Calculated properties

Formula & Symmetry & System & Theory & Remark & Result \\
\hline
CuAsO$_4$ & No. 82 & neutral Cu antisite on the As site, pure-element reservoirs, 24-atom supercell & SCAN+rVV10 & doubtful: it includes the strain energy of another functional's geometry & formation enthalpy 5.63 eV \\
Rb$_2$KTeH & No. 123 & neutral H vacancy, 40 atoms/cell & LDA & - & computed widest band gap in the vicinity of the Fermi level 1.630 eV; computed electronic gap between occupied and empty levels 0.424 eV \\
AgZnCdTlS4 & I-4 & - & MACE-MPA-0 (machine-learned potential) & - & volume 24.6 Å^3/atom \\
IrCu$_7$ & No. 123 & neutral Cu vacancy (site 2 of 4), 32 atoms/cell & r2SCAN & - & average outward displacement of the defect's nearest neighbors -0.020 Å; largest host-atom relaxation distance 0.027 Å \\
Co$_2$ZrSi$_2$ & No. 139 & Zr-site Sr, site fraction 1/5 & rSCAN & doubtful: it includes the strain energy of another functional's geometry & energy of substitution 2.38 eV \\
NbCu$_2$ & No. 191 & - & PBEsol & - & DOS within ~0.2 eV of E$_F$ 0.303 states/eV per atom; ⟨v$_F$⟩ 5.499 10⁵ m/s \\
CuAl$_3$P$_2$Se$_2$ & No. 115 & P-site S, site fraction 1/8 & RS-DDH & doubtful: a missing or small moment may come from starting with too little spin, or none & total spin moment m$_s$ of the cell 0.000 μB; maximum local spin moment 0.000 μB \\
LiSr2Fe2N3 & C2/c & Co substituting for Fe, 1 in 8 & PET-OMat-S (machine-learned potential) & - & energy of substitution 0.21 eV \\
Zr$_2$ZnN & No. 166 & - & vdW-DF-cx & doubtful: it includes the strain energy of another functional's geometry & E$_{form}$ -1.20 eV atom⁻¹ \\
rutile SnO$_2$ & No. 136 & Sn-site Co, site fraction 1/8 & mBEEF & - & total spin moment m$_s$ of the cell 1 μB; maximum local spin moment 0.739 μB \\
AlB$_2$P$_3$ & No. 186 & B-site Ge (site 2 of 2), site fraction 1/16 & r2SCAN+D3(BJ) & - & energy of substitution 1.74 eV \\
4H-NbSe2 & P-6m2 & O substituting for Se (site 3 of 4), 1 in 24 & rev-vdW-DF2 & - & energy of substitution -2.00 eV \\
BiSb$_3$S$_2$Se$_4$ & No. 6 & - & HSE06+D3(BJ) & doubtful: the gap is so narrow that the bands may be inverted & conduction-band effective mass 0.10 m_0 \\
Au$_3$Al$_2$ & No. 62 & Au-site In (next to 6 Al and 4 Au), site fraction 1/24 & PBEsol & - & DOS within ~0.4 eV of E$_F$ 0.229 states/eV per atom \\
Ag$_4$Al$_7$ & No. 1 & neutral Ag vacancy (site 4 of 4), in the aluminum-rich limit, using a cell of 33 atoms & HSE06 & doubtful: it includes the strain energy of another functional's geometry & formation enthalpy 0.56 eV \\
SrReO$_3$ & No. 12 & - & r2SCAN & - & computed band gap 0.92 eV \\